With PBEsol, we obtain for PdNi3Au3In3 (P3m1) (-2.4% biaxial strain in the (0001) plane, other dimensions held) an electronic density of states near the Fermi level (within about 0.2 eV) of 0.482 states/eV per atom, an energy relative to the unstrained structure of 20.35 meV atom⁻¹ and a mean biaxial stress (tension positive) of -8.480 GPa.
Calculations on trigonal VSiC<sub>2</sub> (P3m1, trigonal) (-0.5% uniaxial strain along [11-20]) with r2SCAN+D3(BJ)-ATM yield an electronic density of states near the Fermi level (within about 0.4 eV) of 0.351 states/eV per atom.
Calculations on orthorhombic MnAsSiO (Pmma, orthorhombic) with MS-B86bl (remark: not the ground state; doubtful: it includes the strain energy of another functional's geometry) yield an enthalpy of formation of -0.4 eV per atom.
Calculations on cubic Ni<sub>3</sub>Ru<sub>5</sub> (Im-3m, cubic) with PBEsol yield a volume per atom of 12 Å³ per atom.